Simulation summary

| crystal | symmetry | case | method | remark | result |
|---|---|---|---|---|---|
| PdAuNiSn2 | P3m1 | -0.5% biaxial strain in the (10-10) plane | r2SCAN | - | cell length c 5.467 Å; mass density 10.87 g/cc; average nearest-neighbor distance ⟨d_NN⟩ 2.650 Å; shortest Au–X distance (X in the first shell) 2.657 Å; first-shell Au bond distance (max.) 3.300 Å; strain along the (10-10) plane normal 0.831 % |
| MgAg2SiTe4 | I-42m | -1% biaxial strain in the (100) plane | HSE06 | - | cell length c 12.57 Å; mass density 5.181 g/cc; average nearest-neighbor distance ⟨d_NN⟩ 2.628 Å; shortest Ag–X distance (X in the first shell) 2.777 Å; first-shell Ag bond distance (max.) 2.780 Å; strain along the (100) plane normal 1.284 % |
| InHCl | I4/mmm | at 6 GPa | HSE06 | doubtful: two programs disagree under PBEsol | cell length c 14.97 Å; average nearest-neighbor distance ⟨d_NN⟩ 2.024 Å; shortest Cl–X distance (X in the first shell) 2.449 Å; change in cell volume -37.93 % |
| RhPd5 | P4/mmm | -2% biaxial strain in the (100) plane | r2SCAN | - | cell length c 11.41 Å; mass density 12.12 g/cc; average nearest-neighbor distance ⟨d_NN⟩ 2.691 Å; shortest Pd–X distance (X in the first shell) 2.683 Å; first-shell Pd bond distance (max.) 2.824 Å; strain along the (100) plane normal 2.521 % |